DFT results

[HSE06] K3BiO [C2/m]: calculated min. direct gap = 1.03 eV
[r2SCAN] B2AsP [P-4m2]: volumetric mass density = 4.18 g/cm³, energy above the convex hull of competing phases = 34 meV atom⁻¹, E_coh = 4.92 eV/atom
[r2SCAN+rVV10] Pd2CuAg [R-3m]: bulk modulus = 166 GPa
[r2SCAN+rVV10] Na4RhH5 [I4/m], (110) surface (remark: perhaps lowered by a distortion): surface formation energy = 0.3 J m-2
[r2SCAN+rVV10, without spin-orbit coupling, averaged at 300 K, over all directions] ordered Cs1.5K0.5TeO3 [P-3]: average effective mass of holes = 2.52 m_0
[r2SCAN] Ba2LaC10O3 [Pmm2]: magnetic moment = 0.0 μB/atom
[r2SCAN+rVV10] ordered Mg0.5Cd0.5SnAs2 [I-4]: G = 25 GPa, E-modulus = 65 GPa
[r2SCAN] CoPt [Cmcm]: magnetic moment = 1.2 μB/atom; vs observed: CoPt (tetragonal, P4/mmm): saturation moment per atom = 1.18 μB (low temperature)
[r2SCAN+rVV10] (111)-oriented BaB6 surface [Pm-3m]: vacuum work function = 3.9 eV; vs observed: BaB6 (Pm-3m): work function = 3.45 eV (Richardson work function, thermionic emission)
[HSE06] BaLaScO4 [Pnma]: average volume per atom = 15 Å^3/atom
[r2SCAN0] YMg15ScSi7O32 [Cm]: volumetric mass density = 3.70 g/cm³, energy above the convex hull of competing phases = 84 meV atom⁻¹
[r2SCAN] ScZrFeAl3 [R3m]: average volume per atom = 17 Å^3/atom